DFT results

## HfO2 [Pca21], Al on Hf's site next to F on O's site, charge -1, spin 1/2, on the O site with 3 Hf at a mean 2.10 Å, about C1 symmetry, nucleus: Hf with 7 O at 2.05 to 2.28 Å, 3.24 Å from the atom with the most spin
PBEsol on HSE06 geometries results
remark: this charge is never the stable one; the electron may be partly the host's own
net spin on the atom (in its Voronoi cell): 0.195 electrons